Simulation summary

According to r²SCAN, a Zn atom (bonded to 4 O; 3.96 Å from the defect) at interstitial H (charge +1; as a hydroxyl; nearest metals Zn at 2.5 Å, In at 2.5 Å, In at 2.8 Å, In at 2.9 Å and Ga at 2.9 Å) in amorphous indium gallium zinc oxide with an atomic ratio of In:Ga:Zn = 3:1:2 (remark: not checked against measurements; a learned potential made the glass; without the cell's charged background, about 0.2 eV higher per unit of positive charge; with the core hole its sign may differ) has a Zn 1s XPS binding energy shift (initial-state approximation) referenced to the mean of all Zn sites in the defect-free film of -0.18 eV and a Zn 1s BE shift (initial state only, same atom, defective minus pristine) of 0.04 eV.

At the binary-encounter-Bethe (BEB) theory on G0W0 levels//ωB97X-D3(BJ) level, gaseous AlF3(py) (name: trifluoro(pyridine)aluminium) (remark: not checked against measurements) shows a total electron-impact ionization cross section Q_ion(100 eV) of 17.5 Å², a total electron-impact ionization cross section Q_ion(200 eV) of 14.8 Å², a total electron-impact ionization cross section Q_ion(500 eV) of 9.19 Å² and a total electron-impact ionization cross section Q_ion(1000 eV) of 5.70 Å².

According to RPBE//r²SCAN+rVV10, the reaction O-AlMe2* + H2O2 → O-AlMe(OOH)* + CH4 (co-reactant's ligand exchange; following O-H* + AlMe3 → O-AlMe2* + CH4; the grafted Al is bonded to one O and one OH of the surface) on α-cristobalite SiO2(101) with 4.9 single silanols per nm² (1.63 nm² cell) (remark: r2SCAN+rVV10 missed its lab check on barriers) has an activation energy from the adsorbed state of 0.77 eV, a ΔE‡ relative to separated reactants of 0.44 eV and an activation barrier for the reverse reaction, starting from the adsorbed products of 1.38 eV.

According to LAK with a full core hole on r²SCAN geometries, an O atom (neighbours Ga at 1.81 Å (which has 4 O), Zn at 1.93 Å (4 O), Zn at 1.96 Å (4 O)) in amorphous oxide of Ga and Zn in the atomic ratio 1:5 (pristine structure from quench run 4, 1 eV line broadening, absolute energy scale set by the measured peak of ZnO) (remark: such values missed their lab check; a learned potential made the glass) has a photon energy at which the O K-edge absorption cross section first reaches 0.25 Mb of 532.17 eV, a center of gravity of the O K-edge absorption from 528 to 548 eV of 538.69 eV, an O K-edge XAS peak position (1st of 3 peaks) of 534.3 eV, an energy position of oxygen K-edge XANES peak 2 of 3 of 537.2 eV and an O K-edge absorption peak energy (3rd of 3 peaks) of 544.8 eV.

According to r²SCAN-D4/SMD//B3LYP-D4, HF-mediated Si–N bond cleavage in the Si(NH2)3-NH2 cluster model of SiN_x in water (extra explicit waters: 4, etchant: 1 M, mechanism: associative) (remark: this method missed its lab check; ωB97M-V's Si-N barriers are far below those from measured etch rates) has an activation free energy at 25 °C (largest rise from the reactants or any earlier minimum) of 23.2 kJ mol⁻¹ and a log10 of the Eyring rate constant per bond (s⁻¹) at 25 °C and 1 M etchant of 8.7.

According to HSE06 on r²SCAN geometries, an O atom (bonded to 2 Ga; 3.66 Å from the defect) at interstitial H (charge -1; as H on metal; nearest metals Zn at 1.6 Å, Ga at 1.7 Å, Ga at 3.2 Å, Ga at 3.5 Å and Zn at 3.6 Å) in amorphous In-Ga-Zn oxide (In:Ga:Zn = 2:3:1) (remark: such values missed their lab check; a learned potential made the glass; usually not the lowest form at this charge) has a ¹⁷O NMR quadrupolar coupling parameter C_Q of 5.12 MHz.

According to ωB97M-V//PBE0-D3(BJ), the gas-phase reaction [In(OMe)]2 → 2 In(OMe) (remark: not checked against measurements) has a ΔG (700 K, 1 bar) of 35 kJ mol⁻¹.

At the G0W0@ωB97X-D3(BJ)//ωB97X-D3(BJ) level, gaseous GeH2Br2 (name: dibromogermane) shows an IE of occupied level 1, numbered from the top with degenerate levels merged of 10.9 eV, an IE of occupied level 2, numbered from the top with degenerate levels merged of 11.2 eV, an IE of occupied level 3, numbered from the top with degenerate levels merged of 12.9 eV, an IE of occupied level 4, numbered from the top with degenerate levels merged of 13.2 eV, an IE of occupied level 5, numbered from the top with degenerate levels merged of 13.9 eV and an IE of occupied level 6, numbered from the top with degenerate levels merged of 18.7 eV.